Computed values

Calculations on a Ga atom (bonded to 4 O; 3.46 Å from the defect) at interstitial H (charge -1; as H on metal; nearest metals Zn at 1.7 Å, In at 1.9 Å, Ga at 2.9 Å, In at 3.1 Å and Ga at 3.5 Å) in amorphous InGaZnO4 (cooled at 270 K/ps) with r²SCAN (remark: not checked against measurements; a learned potential made the glass; usually not the lowest form at this charge; includes a lasting rearrangement of the glass; without the cell's charged background, about 0.2 eV higher per unit of positive charge; with the core hole its sign may differ) yield an initial-state Ga 1s binding-energy shift (relative to its element's mean in the defect-free film) of -0.09 eV and an initial-state Ga 1s binding-energy shift (relative to the same atom without the defect) of -0.13 eV.
With r²SCAN, we obtain for a Ga atom (bonded to 4 O; to 5 O without the defect; 3.23 Å from the defect) at an O vacancy (charge +2; the missing O was bonded to 1 In, 1 Ga and 1 Zn; nearest metals In at 2.4 Å, Zn at 2.4 Å, Ga at 3.2 Å, Ga at 3.3 Å and In at 3.4 Å) in non-crystalline In–Ga–Zn oxide with [In]:[Ga]:[Zn] = 1:3:2 (remark: not checked against measurements; a learned potential made the glass; includes a lasting rearrangement of the glass; without the cell's charged background, about 0.2 eV higher per unit of positive charge; with the core hole its sign may differ) an initial-state Ga 1s binding-energy shift (relative to its element's mean in the defect-free film) of 0.16 eV and an initial-state Ga 1s binding-energy shift (relative to the same atom without the defect) of 0.23 eV.
With r²SCAN, we obtain for a Ga atom (bonded to 4 O; 3.66 Å from the defect) at an O vacancy holding one H (charge +1; as H on metal; the missing O was bonded to 3 Ga; nearest metals Ga at 1.9 Å, Ga at 2.2 Å, Ga at 2.3 Å, Ga at 3.3 Å and Ga at 3.7 Å) in amorphous Ga2O3 (remark: not checked against measurements; a learned potential made the glass; without the cell's charged background, about 0.2 eV higher per unit of positive charge; with the core hole its sign may differ) an initial-state Ga 1s binding-energy shift (relative to its element's mean in the defect-free film) of 0.04 eV and an initial-state Ga 1s binding-energy shift (relative to the same atom without the defect) of 0.15 eV.
With r²SCAN, we obtain for a Ga atom (bonded to 5 O; 4.00 Å from the defect) at an O vacancy (charge +2; the missing O was bonded to 1 In and 2 Ga; nearest metals Ga at 2.2 Å, In at 2.3 Å, Ga at 2.4 Å, Ga at 3.4 Å and Zn at 3.5 Å) in non-crystalline In–Ga–Zn oxide with [In]:[Ga]:[Zn] = 2:3:1 (remark: not checked against measurements; a learned potential made the glass; without the cell's charged background, about 0.2 eV higher per unit of positive charge; with the core hole its sign may differ) an initial-state Ga 1s binding-energy shift (relative to its element's mean in the defect-free film) of 0.05 eV and an initial-state Ga 1s binding-energy shift (relative to the same atom without the defect) of 0.37 eV.
With r²SCAN, we obtain for a Ga atom (bonded to 4 O; 2.75 Å from the defect) at an O vacancy holding one H (charge -1; as H on metal; the missing O was bonded to 3 In and 1 Ga; nearest metals In at 2.0 Å, Ga at 2.1 Å, In at 2.2 Å, In at 2.4 Å and Ga at 3.2 Å) in amorphous indium-gallium oxide (1:1 In:Ga) (remark: not checked against measurements; a learned potential made the glass; it may ionize in a larger cell; metals trap two of the electrons, and in HSE06 such forms are almost never as stable as charge +1; without the cell's charged background, about 0.2 eV higher per unit of positive charge; with the core hole its sign may differ) an initial-state Ga 1s binding-energy shift (relative to its element's mean in the defect-free film) of 0.21 eV and an initial-state Ga 1s binding-energy shift (relative to the same atom without the defect) of 0.01 eV.